1. Ca6SnO8 (Fm-3m): r2SCAN volume 15 Å3/atom
2. tetragonal PbMoY (P4/nmm, No. 129): LDA DOS near E<sub>F</sub> (about ±0.2 eV) 0.999 states/eV per atom
3. rhombohedral Ge<sub>4</sub>P<sub>5</sub>N<sub>3</sub> (R3, No. 146): PET-OMAD-S (machine-learned potential) formation energy 0.2 eV atom⁻¹
4. orthorhombic Ir<sub>2</sub>VTaO<sub>8</sub> (Immm, No. 71), biaxial ε<sub>∥</sub> = -0.5%, (001) plane: PET-OMat-S (machine-learned potential) lowest Γ-point phonon frequency excluding acoustic modes (imaginary reported as negative) 109.6 cm-1
5. cubic IrGe<sub>2</sub> (Fm-3m, No. 225): HISS+SOC computed electronic band gap 0.0 eV
6. hexagonal Ag<sub>3</sub>CuTi<sub>2</sub> (P-6m2, No. 187): TM DOS near E<sub>F</sub> (about ±0.2 eV) 0.752 states/eV per atom
7. orthorhombic Al<sub>3</sub>Ir<sub>3</sub>TiHf<sub>2</sub>Mg<sub>3</sub> (Imm2, No. 44), under biaxial strain of +1.5% in the (001) plane, other dimensions fixed: DD-PBE0 computed electronic band gap 1.2 eV
8. 1T-TaSe2 (P-3m1), -2% uniaxial strain along [1-100]: rev-vdW-DF2 DOS near E<sub>F</sub> (about ±0.2 eV) 0.512 states/eV per atom, average Fermi velocity 5.338 10⁵ m/s, E(ε) − E(0) 3.752 meV per atom, σ (uniaxial, tension positive) -2.679 GPa
9. NbPt4 (I4/m): SevenNet-l3i5 (machine-learned potential) second-order elastic constant C<sub>44</sub> 73.24 GPa, Poisson's ratio (Voigt–Reuss–Hill average) 0.387, aggregate compressional wave velocity V<sub>P</sub> 4.253 km s⁻¹, transverse elastic wave velocity in the polycrystal 1.824 km s⁻¹, Debye temperature Θ<sub>D</sub> from the average sound velocity 243.8 K
10. PdPt2Pb2 (R-3m): MS1 DOS near E<sub>F</sub> (about ±0.2 eV) 0.608 states/eV per atom
11. orthorhombic NbTa<sub>2</sub>CN<sub>2</sub> (Ama2, No. 40), in the Ta<sub>2</sub>VCN<sub>2</sub> lattice: HSE06 DOS near E<sub>F</sub> (about ±0.4 eV) 0.170 states/eV per atom
12. cubic SnPtCd (F-43m, No. 216): LDA bulk modulus B<sub>0</sub> 120 GPa
13. orthorhombic Pb<sub>4</sub>S<sub>3</sub>Te (Cmmm, No. 65): LAK formation energy -0.7 eV atom⁻¹
14. MgZn4Se5 (I-4m2), -3% biaxial strain in the (001) plane: r2SCAN (remark: without LO-TO splitting) highest Γ-point phonon frequency 356 cm-1
15. orthorhombic NbTa<sub>2</sub>Si (Ama2, No. 40), biaxial ε<sub>∥</sub> = +0.5%, (010) plane: HSE06 computed electronic band gap 0.0 eV
16. tetragonal PdMo<sub>2</sub>Hf<sub>3</sub> (P4/mmm, No. 123): HSE06 computed electronic band gap 0.0 eV
17. monoclinic BiMgSe<sub>2</sub>Br (C2/m, No. 12): r2SCAN D<sub>calc</sub> 5.844 g cm⁻³, average distance from each atom to its closest neighbor 2.700 Å, cell parameter a 13.21 Å, lattice constant b 4.033 Å, lattice parameter c 10.05 Å, ∠(a, c) of the conventional cell 90.38 degrees
18. Ca3Ir2Au (P4/mmm): vdW-DF (remark: doubtful: it includes the strain energy of another functional's geometry) formation energy -0.5 eV atom⁻¹
19. orthorhombic InCsBr<sub>3</sub> (Imm2, No. 44), biaxial ε<sub>∥</sub> = -4.5%, (001) plane: SevenNet-0 (machine-learned potential) E(ε) − E(0) 11.04 meV per atom, half-trace of the in-plane stress tensor (compression negative) -0.929 GPa
20. monoclinic BiScO<sub>3</sub> (Cc, No. 9), biaxial ε<sub>∥</sub> = +1.5%, (001) plane: PET-OMAD-S (machine-learned potential) (remark: without LO-TO splitting) highest Γ-point phonon frequency 637 cm-1
21. monoclinic V<sub>2</sub>Mg<sub>2</sub>O<sub>7</sub> (C2/m, No. 12), biaxial ε<sub>∥</sub> = -0.5%, (100) plane: PBEsol E(ε) − E(0) 0.301 meV per atom, half-trace of the in-plane stress tensor (compression negative) -0.804 GPa
22. rhombohedral SnSi<sub>4</sub>C<sub>5</sub> (R3m, No. 160): HSE06 computed minimum vertical band gap 2.989 eV
23. Cd3Mg4S6Se (R3m): PET-MAD-S 1.6 (machine-learned potential) volume 24 Å3/atom
24. La4Au2Zn3Ag3 (Fmm2): rMS-RPBEl DOS near E<sub>F</sub> (about ±0.4 eV) 0.733 states/eV per atom